formula, space group, system, method, result
PbGe, F-43m, -, PBEsol, B_0 42 GPa
YScGa4N6, Cm, (100)-plane biaxial strain: +0.8%, LDA, directional harmonic mean hole mass ⟨1/m_h*⟩⁻¹ 1.378 m₀
Pt3Au, Pm-3m, -, PET-OMat-S (machine-learned potential), shear modulus (VRH average) 38.49 GPa; Young's modulus (Voigt–Reuss–Hill average) 108.6 GPa; C11 231.9 GPa; C12 190.7 GPa; C44 58.38 GPa; ν (Hill average) 0.411
PbSnSSe, P4/mmm, +2% uniaxial strain parallel to [110], LAK, cell volume per atom 29.2 Å^3/atom